DFT results

## CuPd₄Mg₂Sb in R3̄m
r2SCAN results
shear modulus: 28.2 GPa
Young modulus: 78.7 GPa
Poisson ratio (ν): 0.40
crystal density: 8.75 g cm⁻³
B: 126 GPa
universal elastic anisotropy index: 11

## Na₂VO₉S₂ in P2₁2₁2₁
r2SCAN+U shifted to the HSE06 gap results
long-wavelength limit of the optical refractive index n∞: 1.63
clamped-ion dielectric permittivity ε(∞): 2.67
RI at 589 nm: 1.65
zero-frequency electronic birefringence Δn(0): 0.081
birefringence at a wavelength of 589 nm: 0.089
Abbe number Vd: 47

## Pt₂Sr₂O₇ in Fd3̄m
r2SCAN results
D(EF) with spin-orbit interaction: 0.45 per eV per atom

## Fe₂Hf₆N in P2₁/c
r2SCAN results
formation energy: -0.44 eV atom⁻¹

## TaAgAu2 in P4/mmm
r2SCAN results
Fermi-level density of states: 0.54 per eV per atom

## Ga₂SrSe₄ in I422
r2SCAN+rVV10 results
computed minimum direct band gap: 2.34 eV

## MgBa₂P₂ in Cmc2₁
r2SCAN+rVV10 shifted to the HSE06 gap results
refractive index at 589 nm for light polarized along a: 3.22
index of refraction for b-polarized light (589 nm): 3.21
refractive index at 589 nm for light polarized along c: 3.46

## Co₄MoTa in P3̄m1
r2SCAN results
Mo-projected spin moment magnitude from a calculation with spin-orbit coupling: 0.33 μ_B
net spin magnetisation including spin-orbit coupling: 7.17 μB per formula unit

## Sn₂TeSe₃ in Pmn2₁
HSE06 results
computed minimum direct band gap: 0.29 eV
bandgap calculated with spin–orbit coupling (SOC): 0.25 eV
computed SOC-corrected minimum direct gap: 0.31 eV

## VLaF₅ in C2/c
r2SCAN+U results
n-type DOS effective mass: 44 m₀
effective density of states in the conduction band at room temperature: 7.2e+21 cm^-3
energy separation to the next conduction band of the same spin: 0.00 eV
spin splitting between the conduction band edges: 0.00 eV
hole eff. mass: 7.2 m₀
hole density-of-states effective mass: 8.9 m₀

## Ir₃LaRa₄O₁₂ in C2/m
r2SCAN results
electric field gradient (EFG) Vzz at lanthanum nuclei: -2.11 ×10²¹ V/m²
La quadrupolar asymmetry parameter ηQ: 0.84
absolute value of eQV_zz/h at the lanthanum nucleus: 10.5 MHz
highest pure quadrupole resonance frequency of lanthanum: 2.08 MHz

## Ni₅Fe₇ in Cmmm
r2SCAN results
C11: 256 GPa
C12: 124 GPa
C13: 167 GPa
C22: 294 GPa
C23: 180 GPa
C33: 198 GPa

## Fr₅HCl₄ in Immm
r2SCAN+rVV10 results
electron effective mass along b: 0.45 m₀
me* along a: 0.55 m₀
electron effective mass along the c axis: 2.7 m₀

## TcZnBa₂O₆ in Fm3̄m
r2SCAN results
real part of the relative permittivity at 633 nm: 6.7
Im(ε) at 633 nm: 1.5

## Nb₃BaO₇N in Cm
HSE06 results
computed E_gap: 2.71 eV

## Ti₄Nd₂Ba₆O₁₇ in P6₃/mmc
r2SCAN shifted to the HSE06 gap results
remark: 4f levels left out
absorption threshold for vertical transitions at α = 1 μm⁻¹: 4.70 eV
computed onset–gap separation (E_onset − E_gap): 0.31 eV
absorption threshold for vertical transitions at α = 10 μm⁻¹: 5.16 eV
α_dir(589 nm): 0.00 per μm
η_max of an ideal 0.5 μm thick solar cell (direct transitions only): 0.0 %